## cubic ordered Rb$_{0.5}$Na$_{0.5}$CuH$_{2}$ (space group F$\bar{4}$3m)
DFT-HSE06 results
ΔE$_{f}$: -0.06 eV/atom

## monoclinic ordered Ni$_{2}$In$_{0.5}$Ga$_{2.5}$ (space group Cm)
PET-OMat-S (machine-learned potential) results
ΔE$_{f}$: -0.35 eV/atom

## tetragonal AgCLa (space group P4/nmm)
mBEEF results
ΔE$_{f}$: 0.35 eV/atom

## cubic Rh$_{3}$W (space group Pm$\bar{3}$m)
DFT-HSE06 results
ΔE$_{f}$: -0.31 eV/atom

## orthorhombic ordered Ba$_{0.25}$Ca$_{0.75}$S (space group Cmmm), Imma configuration
RPA@r2SCAN results
ΔE$_{f}$: -2.46 eV/atom

## tetragonal MoRu$_{8}$ (space group I4/mmm)
DFT-r2SCAN results
remark: doubtful: it includes the strain energy of another functional's geometry
ΔE$_{f}$: 0.11 eV/atom

## monoclinic Ag$_{3}$F$_{7}$Ti (space group Cm)
DFT-PBEsol results
ΔE$_{f}$: -2.02 eV/atom

## rhombohedral Ag$_{4}$Sn (space group R$\bar{3}$m)
DFT (LDA) results
ΔE$_{f}$: 0.08 eV/atom

## monoclinic ordered Hf$_{0.5}$Ti$_{0.5}$NbSi$_{4}$ (space group P2)
DFT-PBEsol results
ΔE$_{f}$: -0.64 eV/atom

## Cu3S2Se (space group R3m)
DFT-HSE06 results
ΔE$_{f}$: -0.07 eV/atom

## Zr4NiIrGe2Si2 (space group Cm)
PET-OMat-S (machine-learned potential) results
ΔE$_{f}$: -0.91 eV/atom

## monoclinic As$_{2}$SSe$_{2}$ (space group C2/m)
rev-vdW-DF2 results
ΔE$_{f}$: -0.16 eV/atom

## SrTiPb2O6 (space group F-43m)
DFT-r2SCAN results
ΔE$_{f}$: -2.22 eV/atom

## monoclinic AgZr$_{4}$ (space group C2/m)
OFR2 results
remark: doubtful: it includes the strain energy of another functional's geometry
ΔE$_{f}$: 0.00 eV/atom

## orthorhombic ordered ScFe$_{2}$Si$_{0.5}$Ge$_{0.5}$C (space group Amm2)
DFT-PBEsol results
ΔE$_{f}$: -0.53 eV/atom

## triclinic Hg$_{3}$Pb$_{2}$Rb$_{2}$S$_{8}$ (space group P$\bar{1}$)
DFT-r2SCAN results
ΔE$_{f}$: -0.50 eV/atom